Calculated properties

* hexagonal lithium borocarbide (LiBC) in P6_3/mmc, no. 194, carriers: holes, per-atom: 0.1: DFT-r2SCAN superconducting temperature with 0.1 holes per atom in r2SCAN 43.3 K, superconducting temperature by anisotropic theory with 0.1 holes per atom in r2SCAN 82.1 K, electron-phonon coupling λ with 0.1 holes per atom in r2SCAN 0.90, logarithmic mean energy of the phonons that couple with 0.1 holes per atom in r2SCAN 63.3 meV
* tetragonal ordered Mg0.5Hg0.5Se in I-42d, no. 122, carriers: holes, per-atom: 0.1: DFT-r2SCAN superconducting temperature with 0.1 holes per atom in r2SCAN 0.4 K, superconducting temperature by anisotropic theory with 0.1 holes per atom in r2SCAN 0.4 K, electron-phonon coupling λ with 0.1 holes per atom in r2SCAN 0.45, logarithmic mean energy of the phonons that couple with 0.1 holes per atom in r2SCAN 5.6 meV
* Cd4ZnTe5 in R3m, carriers: holes, per-atom: 0.1: DFT-r2SCAN superconducting temperature with 0.1 holes per atom in r2SCAN 0.0 K, superconducting temperature by anisotropic theory with 0.1 holes per atom in r2SCAN 0.0 K, electron-phonon coupling λ with 0.1 holes per atom in r2SCAN 0.25, logarithmic mean energy of the phonons that couple with 0.1 holes per atom in r2SCAN 6.4 meV
* InGaAsP in I212121, carriers: holes, per-atom: 0.1: DFT-r2SCAN superconducting temperature with 0.1 holes per atom in r2SCAN 0.1 K, superconducting temperature by anisotropic theory with 0.1 holes per atom in r2SCAN 0.1 K, electron-phonon coupling λ with 0.1 holes per atom in r2SCAN 0.32, logarithmic mean energy of the phonons that couple with 0.1 holes per atom in r2SCAN 15.0 meV
* orthorhombic AgGaMgTe3 in C222_1, no. 20, carriers: holes, per-atom: 0.1: DFT-r2SCAN superconducting temperature with 0.1 holes per atom in r2SCAN 0.3 K, superconducting temperature by anisotropic theory with 0.1 holes per atom in r2SCAN 0.3 K, electron-phonon coupling λ with 0.1 holes per atom in r2SCAN 0.41, logarithmic mean energy of the phonons that couple with 0.1 holes per atom in r2SCAN 6.2 meV
* rhombohedral AsCuSSi in R3m, no. 160, carriers: holes, per-atom: 0.1: DFT-r2SCAN superconducting temperature with 0.1 holes per atom in r2SCAN 0.0 K, superconducting temperature by anisotropic theory with 0.1 holes per atom in r2SCAN 0.0 K, electron-phonon coupling λ with 0.1 holes per atom in r2SCAN 0.15, logarithmic mean energy of the phonons that couple with 0.1 holes per atom in r2SCAN 16.2 meV
* GaS in R3m, carriers: holes, per-atom: 0.1: DFT-r2SCAN superconducting temperature with 0.1 holes per atom in r2SCAN 3.0 K, superconducting temperature by anisotropic theory with 0.1 holes per atom in r2SCAN 3.4 K, electron-phonon coupling λ with 0.1 holes per atom in r2SCAN 0.60, logarithmic mean energy of the phonons that couple with 0.1 holes per atom in r2SCAN 12.6 meV